Computed values

Task: estimate the r2SCAN molecular dynamics result for one impact of a neutral 15 eV Ar atom on clean β-Si₃N₄ (0001) surface after reconstruction (normally incident, offset 0.1 Å from the centre of the widest interatomic gap at the top, straight-line path 0.24 Å from the N 1.7 Å below the top and 1.54 Å from the Si 1.9 Å below the top, Ts = 0 K) (remark: not checked against measurements; one trajectory, not a mean).
Answer: final kinetic energy of the scattered Ar atom 4.22 eV, percentage of initial kinetic energy retained by the reflected argon 28.1 %, angle of reflection θr of Ar relative to the normal 20 degrees and scattering angle θ of reflected argon (from the direction of incidence) 160 degrees

Q: What does RPBE molecular dynamics give for one impact of a neutral 25 eV Ar atom on Si(100)-(2×1), with one H on each dimer atom, after adding 2.5 HCl per nm² (perpendicular impact, aimed 0.89 Å laterally from a H atom lying 0.8 Å beneath the top and 0.40 Å from a Si atom 2.1 Å beneath the top, 0 K slab) (remark: not checked against measurements; one trajectory, not a mean)?
A: The final kinetic energy of the scattered Ar atom is 1.48 eV and the percentage of initial kinetic energy retained by the reflected argon is 5.9 %.